* methylated amorphous SiO2 with 2.8 × 10¹⁴ Si-CH3/cm² and 1.4 × 10¹⁴ OH/cm² (SiOCH model), reaction O-H* + Ru(PhEt)(Et-chd) → O-Ru(PhEt)(Et-chd·H)* (Ru(PhEt)(Et-chd) = (1-ethyl-1,4-cyclohexadiene)(ethylbenzene)ruthenium) at a full inhibitor layer of bis(dimethylamino)dimethylsilane (bound by SiMe2(NMe2)2 + H* → SiC4H12N* + C2H7N; 0.7 per nm²), 1.45 nm² surface unit cell: r²SCAN+rVV10 (remark: not checked against measurements; one patch of a glass that a learned potential made; the slab may have a lower form) apparent barrier (transition state vs. separated reactants) 1.14 eV, reaction barrier from the adsorbed state 1.86 eV, inhibitor-induced shift in transition-state energy (inhibited minus uninhibited surface, each at its best site) 0.66 eV, energy change of reaction from isolated reactants to adsorbed products -0.13 eV